DFT results

r2SCAN run on tetragonal AgSc5Zn4 (space group P4/mmm, #123) finished: real permittivity ε′ at 633 nm = 0.12, imaginary permittivity ε″ at 633 nm = 15
r2SCAN run on orthorhombic TaW2 (space group Fmmm, #69) finished: real permittivity ε′ at 633 nm = -3.2, imaginary permittivity ε″ at 633 nm = 23
r²SCAN+rVV10 run on tetragonal AuCaNSr2 (space group P4/mmm, #123) finished: real permittivity ε′ at 633 nm = 0.87, imaginary permittivity ε″ at 633 nm = 3.3
r2SCAN run on PdInSn2 (space group P21/m) finished: real permittivity ε′ at 633 nm = -18, imaginary permittivity ε″ at 633 nm = 27
r²SCAN+rVV10 run on tetragonal BaMgSb2 (space group P4/nmm, #129) finished: real permittivity ε′ at 633 nm = 5.7, imaginary permittivity ε″ at 633 nm = 2.6
r²SCAN+rVV10 run on monoclinic Sc4SnTe4 (space group C2/m, #12) finished: real permittivity ε′ at 633 nm = 7.0, imaginary permittivity ε″ at 633 nm = 12
r2SCAN run on trigonal C2Ge2Ta3Ti (space group P3m1, #156) finished: real permittivity ε′ at 633 nm = 1.3, imaginary permittivity ε″ at 633 nm = 18
r2SCAN run on cubic N4Ti3V (space group Pm-3m, #221) finished: real permittivity ε′ at 633 nm = -11, imaginary permittivity ε″ at 633 nm = 13
r2SCAN run on hexagonal Al3Ca3PtSn2 (space group P-62m, #189) finished: real permittivity ε′ at 633 nm = 4.5, imaginary permittivity ε″ at 633 nm = 25
r2SCAN run on monoclinic InY8Zn2 (space group C2/m, #12) finished: real permittivity ε′ at 633 nm = -1.7, imaginary permittivity ε″ at 633 nm = 20
r2SCAN run on orthorhombic AuIn4NiSr2 (space group Amm2, #38) finished: real permittivity ε′ at 633 nm = 0.71, imaginary permittivity ε″ at 633 nm = 19
r2SCAN run on cubic Al2IrV (space group Fm-3m, #225) finished: real permittivity ε′ at 633 nm = 4.4, imaginary permittivity ε″ at 633 nm = 6.3
r2SCAN run on ZrNiPdAl (space group P63mc) finished: real permittivity ε′ at 633 nm = 8.7, imaginary permittivity ε″ at 633 nm = 12
r2SCAN run on Cu4AuZn5 (space group P4/mmm) finished: real permittivity ε′ at 633 nm = -14, imaginary permittivity ε″ at 633 nm = 2.4
r2SCAN run on orthorhombic AgLaMg2 (space group Cmcm, #63) finished: real permittivity ε′ at 633 nm = -13, imaginary permittivity ε″ at 633 nm = 21
r²SCAN+rVV10 run on cubic As3BiGa4 (space group P-43m, #215) finished: real permittivity ε′ at 633 nm = 15, imaginary permittivity ε″ at 633 nm = 10